Computed values

Formula	Space group	Theory	ΔEf [eV/atom]
orthorhombic Y2CoNi2 intermetallic	#71	r2SCAN	-0.3